r²SCAN gives Pt2AgZn (P4/mmm) a theoretical VBM–CBM gap of 0.00 eV.
GGA-PBE predicts that Ru6PdNiSi4 (Pm) (-1.5% biaxial strain in the (001) plane) has a length of lattice vector a of 5.212 Å, a cell parameter along the b axis of 3.950 Å, a lattice constant c of 7.572 Å, a mass density of 9.416 g/cm3, an average nearest-neighbor distance of 2.428 Å and a shortest Ni–neighbor distance in the first coordination shell of 2.446 Å.
MEAM (force field) gives L12 Fe3Pt (Pm-3m) (-2% uniaxial strain along [001]) an energy difference ΔE with respect to the unstrained lattice of 1.119 meV/atom and a stress along the uniaxial loading direction (positive for tension) of -1.317 GPa.
GGA-PBEsol predicts that LaZn3B (Pm-3m) (at 4 GPa) has a volume of 16.2 Å3/atom.
r²SCAN predicts that YPdInO4 (I4mm) (remark: doubtful: it includes the strain energy of another functional's geometry) has a ΔH_f of -2.01 eV per atom.
LDA predicts that InBAsSb (R3m) has a polycrystalline shear modulus in the Voigt-Reuss-Hill approximation of 44.08 GPa, a Hill Young's modulus E_H of 110.2 GPa, a stiffness matrix element C11 of 130.4 GPa, a stiffness matrix element C12 of 38.96 GPa and a stiffness matrix element C13 of 37.09 GPa.
MACE-MPA-0 (machine-learned potential) predicts that GdPtSn2 (P4/mmm) has a polycrystalline shear modulus in the Voigt-Reuss-Hill approximation of 30.98 GPa, a Hill Young's modulus E_H of 82.51 GPa, a stiffness matrix element C11 of 111.8 GPa, a stiffness matrix element C12 of 71.01 GPa, a stiffness matrix element C13 of 65.91 GPa and a stiffness matrix element C33 of 107.2 GPa.
PBE+D3(BJ) gives Zn2SbI (P3m1) (remark: doubtful) a stiffness matrix element C44 of 5.07 GPa and an isotropic Poisson ratio (VRH) of 0.412.
GGA-PBE gives NiCu3 (I4/mmm) a ΔH_f of 0.02 eV per atom.
PW91 predicts that Ge2N2O (Cmc2_1) (+1.5% biaxial strain in the (001) plane) (remark: doubtful) has an orientationally averaged effective hole mass (harmonic average) of 1.619 m₀.
GGA-PBEsol gives BiMnO3 (R3c) (on the lattice of BiNiO3) a magnetic moment of 0.77 Bohr magnetons per atom. Measurements on unstrained BiMnO3 (monoclinic perovskite, C2/c) find a saturation moment per atom of 0.72 μB.
GGA-PBEsol predicts that CdZn2O3 (P6_3mc) (+0.8% uniaxial strain along [0001]) (remark: without LO-TO splitting) has a highest-frequency Γ mode without LO–TO splitting of 558 cm^-1.